Formula  Symmetry  System  Functional  Remark  Result
the third transition state in the aqueous oxidation of the Ga-P bond of Ga(OH)2(H2O)-PH2 (a cluster model of GaP) by H2O2  -  6 further explicit waters, etchant at 1 mol/L, multistep oxidation; at this point: P-O forms, Ga-P breaks, O-O breaks and H transfer  B3LYP-D4/C-PCM  -  length of the Ga–P bond to the leaving group 2.926 Å; magnitude of the imaginary vibrational frequency 583 cm⁻¹
InAlP2  P-4m2, #115  tungsten substitutional on indium  DD-RSH-CAM  a charge may not be stable  upper limit of the stable charge-state range 2 e